Simulation summary

[PBEsol + Boltzmann transport with a constant mean free path] epsilon-HfH2 in I4/mmm, r2SCAN structure (remark: not checked against measurements): transverse orbital magnetoresistance Δρ/ρ (averaged over three axes, with field times mean free path at 100 T nm) = 1.5 %, transverse orbital magnetoresistance Δρ/ρ (averaged over three axes, with field times mean free path at 1000 T nm) = 69 %, longitudinal orbital magnetoresistance Δρ/ρ (averaged over three axes, with field times mean free path at 100 T nm) = 0.81 %, longitudinal orbital magnetoresistance Δρ/ρ (averaged over three axes, with field times mean free path at 1000 T nm) = 23 %